{"formula": "Be₃MgS₃Se", "sg": "Pmm2", "xc": "PET-OMat-S (machine-learned potential)", "bulk elastic modulus [GPa]": 76}
{"formula": "Al₄NiRhRu₂", "sg": "P4mm", "xc": "PBEsol", "ΔEf [eV per atom]": -0.78}
{"formula": "RhSn₂", "sg": "I4/mcm", "case": "+2% biaxial strain parallel to (001)", "xc": "r²SCAN", "remark": "doubtful", "total energy per atom referenced to zero strain [meV/atom]": 10.33}
{"formula": "Fe2Rh2Pd3", "sg": "R3m", "xc": "MACE-MPA-0 (machine-learned potential)", "atomic volume [Å^3/atom]": 14.3}
{"formula": "NbO₅V", "sg": "P4/nmm", "case": "ε_[100] = +0.75%, uniaxial", "xc": "r²SCAN+D3(BJ)", "harmonic mean of the directional hole effective masses [m_e]": 2.248, "total energy per atom referenced to zero strain [meV/atom]": 0.313, "uniaxial stress (+ tensile, − compressive) [GPa]": 1.002}
{"formula": "AgAlSiTe₄", "sg": "I4̄", "case": "ε_[001] = +1.6%, uniaxial", "xc": "HSE06", "mean transverse normal strain [%]": -0.599}
{"formula": "Co₄NiRh₃", "sg": "Pm", "xc": "SOGGA", "calculated Eg [eV]": 0.00}
{"formula": "Nb₂S₃Te", "case": "ultrathin sheet, uniaxial strain εxx = -1.6%, x ∥ shortest lattice vector", "xc": "r²SCAN+rVV10", "DOS near EF (about ±0.2 eV) [states/eV per atom]": 0.775}